Simulation summary

S3 Se1 Zr2 (C2/m, #12) was studied in r²SCAN+D3(BJ), where its formation energy per atom equals -1.8 eV/atom.